Calculated properties

the aqueous equilibrium [Ni(C2H3O2)2(H2O)3] + C2H3O2⁻ ⇌ [Ni(C2H3O2)3(H2O)3]⁻ (ligand, in any protonation state: acetate) was studied in PBE0-D3(BJ)/SMD//B3LYP-D4 with 12 explicit outer waters (remark: the same calculation in ωB97M-V/SMD missed its lab check; the method's mean absolute error on like measurements is 3.3 log units), where its log10 of the binding constant at 25 °C equals 2.6.
the aqueous equilibrium [La(H2O)9]³⁺ + Br⁻ ⇌ [LaBr(H2O)7]²⁺ + 2 H2O was studied in PBE0-D3(BJ)/SMD//B3LYP-D4 with 12 explicit outer waters (remark: the same calculation in ωB97M-V/SMD missed its lab check; the method's mean absolute error on like measurements is 3.3 log units; a species often fell apart among outer waters), where its log10 of the binding constant at 25 °C equals -2.2.
Within ωB97M-V/SMD//B3LYP-D4 with no outer waters, the aqueous equilibrium [Pb(H2O)6]²⁺ + Br⁻ ⇌ [PbBr(H2O)4]⁺ + 2 H2O (remark: this method missed its lab check; the method's mean absolute error on like measurements is 9.3 log units) is found to have a log10 of the binding constant at 25 °C of 7.5 and a standard Gibbs energy of reaction at 25 °C of -42.9 kJ/mol.
Within DLPNO-CCSD(T)/CBS//B3LYP-D4 plus ωB97M-V/SMD solvation with no outer waters, the aqueous equilibrium [Hg(C2O4)(H2O)3] + C2O4²⁻ ⇌ [Hg(C2O4)2(H2O)2]²⁻ + H2O (ligand, in any protonation state: oxalate) (remark: the same calculation in ωB97M-V/SMD missed its lab check; the method's mean absolute error on like measurements is 9.5 log units) is found to have a log10 of the binding constant at 25 °C of 10.0.
Within ωB97M-V/SMD//B3LYP-D4 with 12 explicit outer waters, the aqueous equilibrium [Fe(C2H3N3)(H2O)5]²⁺ + C2H3N3 ⇌ [Fe(C2H3N3)2(H2O)4]²⁺ + H2O (ligand, in any protonation state: 1,2,4-triazole) (remark: this method missed its lab check; the method's mean absolute error on like measurements is 2.5 log units) is found to have a log10 of the binding constant at 25 °C of -0.8 and a standard Gibbs energy of reaction at 25 °C of 4.5 kJ/mol.
Within ωB97M-V/SMD//B3LYP-D4 with 12 explicit outer waters, C5H8NO2⁻ binding to [Ce(H2O)8]³⁺ in water (giving [Ce(C5H8NO2)(H2O)7]²⁺ + H2O) (ligand, in any protonation state: L-prolinate) (remark: this method missed its lab check; the method's mean absolute error on like measurements is 2.5 log units) is found to have a log10 of the binding constant at 25 °C of 4.9 and a standard Gibbs energy of reaction at 25 °C of -28.2 kJ/mol.
Within ωB97M-V/SMD//B3LYP-D4 with 12 explicit outer waters, the aqueous equilibrium [Rh(H2O)6]³⁺ + CH2N5⁻ ⇌ [Rh(CH3N5)(OH)(H2O)4]²⁺ + H2O (ligand, in any protonation state: 5-aminotetrazolate) (remark: this method missed its lab check; the method's mean absolute error on like measurements is 2.5 log units) is found to have a log10 of the binding constant at 25 °C of 11.7 and a standard Gibbs energy of reaction at 25 °C of -66.5 kJ/mol.
Within ωB97M-V/SMD//B3LYP-D4 with no outer waters, the aqueous complexation [CeF4(H2O)3]⁻ + F⁻ = [CeF5]²⁻ + 3 H2O (remark: this method missed its lab check; the method's mean absolute error on like measurements is 9.3 log units) is found to have a log10 of the binding constant at 25 °C of 11.6 and a standard Gibbs energy of reaction at 25 °C of -66.1 kJ/mol.
Within ωB97M-V/SMD//B3LYP-D4 with 12 explicit outer waters, the aqueous equilibrium [Co(C2H3N3)(H2O)5]³⁺ + C2H3N3 ⇌ [Co(C2H3N3)2(H2O)4]³⁺ + H2O (ligand, in any protonation state: 1,2,4-triazole) (remark: this method missed its lab check; the method's mean absolute error on like measurements is 2.5 log units) is found to have a log10 of the binding constant at 25 °C of 6.1 and a standard Gibbs energy of reaction at 25 °C of -34.6 kJ/mol.
C3H3N2⁻ binding to [Ir(H2O)6]³⁺ in water (giving [Ir(C3H4N2)(OH)(H2O)4]²⁺ + H2O) (ligand, in any protonation state: imidazole) was studied in PBE0-D3(BJ)/SMD//B3LYP-D4 with no outer waters (remark: the same calculation in ωB97M-V/SMD missed its lab check; the method's mean absolute error on like measurements is 10.0 log units), where its log10 of the binding constant at 25 °C equals 36.4.
Within r²SCAN-D4/SMD//B3LYP-D4 with no outer waters, the aqueous equilibrium [Fe(NO3)(H2O)5]⁺ + NO3⁻ ⇌ [Fe(NO3)2(H2O)3] + 2 H2O (ligand, in any protonation state: nitrate) (remark: the same calculation in ωB97M-V/SMD missed its lab check; the method's mean absolute error on like measurements is 10.1 log units) is found to have a log10 of the binding constant at 25 °C of 4.3.
[Cd(CH2N5)(H2O)5]⁺(aq) + CH2N5⁻(aq) ⇌ [Cd(CH2N5)2(H2O)4](aq) + H2O (ligand, in any protonation state: 5-aminotetrazolate) was studied in ωB97M-V/SMD//B3LYP-D4 with no outer waters (remark: this method missed its lab check; the method's mean absolute error on like measurements is 9.3 log units), where its log10 of the binding constant at 25 °C equals 3.5 and its standard Gibbs energy of reaction at 25 °C equals -19.8 kJ/mol.
[CoBr(H2O)5]⁺(aq) + Br⁻(aq) ⇌ [CoBr2(H2O)4](aq) + H2O was studied in ωB97M-V/SMD//B3LYP-D4 with 12 explicit outer waters (remark: this method missed its lab check; the method's mean absolute error on like measurements is 2.5 log units), where its log10 of the binding constant at 25 °C equals -2.8 and its standard Gibbs energy of reaction at 25 °C equals 15.9 kJ/mol.
Within PBE0-D3(BJ)/SMD//B3LYP-D4 with no outer waters, the aqueous equilibrium [Ba(H2O)9]²⁺ + Br⁻ ⇌ [BaBr(H2O)7]⁺ + 2 H2O (remark: the same calculation in ωB97M-V/SMD missed its lab check; the method's mean absolute error on like measurements is 10.0 log units) is found to have a log10 of the binding constant at 25 °C of 4.8.
the conversion of [Ba(H2O)9]²⁺ to dissolved [Ba(C6H4O2)(H2O)6] in water with uptake of one C6H4O2²⁻ and loss of 3 H2O (ligand, in any protonation state: catecholate) was studied in ωB97M-V/SMD//B3LYP-D4 with no outer waters (remark: this method missed its lab check; the method's mean absolute error on like measurements is 9.3 log units), where its log10 of the binding constant at 25 °C equals 11.9 and its standard Gibbs energy of reaction at 25 °C equals -67.6 kJ/mol.
Within PBE0-D3(BJ)/SMD//B3LYP-D4 with no outer waters, the formation of [Ga(C9H6NO)(H2O)4]²⁺ and 2 H2O from [Ga(H2O)6]³⁺ and C9H6NO⁻ in aqueous solution (ligand, in any protonation state: 8-hydroxyquinolinate) (remark: the same calculation in ωB97M-V/SMD missed its lab check; the method's mean absolute error on like measurements is 10.0 log units) is found to have a log10 of the binding constant at 25 °C of 27.9.